DFT results

With DFT (PBE), we obtain for a two-dimensional structure of ZrSe2 (+1.2% uniaxial strain along a shortest lattice vector) (remark: without LO-TO splitting) a highest zone-center phonon frequency of 247 cm⁻¹.